Simulation summary

Crystal & Symmetry & Method & Result \\
\hline
TiTaSnC (titanium tantalum tin carbide) & P$\bar{6}$m2, no. 187 & DFT-r2SCAN & interband imaginary permittivity ε″ at 3 eV 15; interband imaginary permittivity ε″ at 5 eV 13 \\
MgScInCl$_6$ (magnesium scandium indium chloride) & P$\bar{3}$1c, no. 163 & DFT-HSE06 & calculated min. direct gap 3.73 eV; calculated SOC-corrected band gap 3.59 eV \\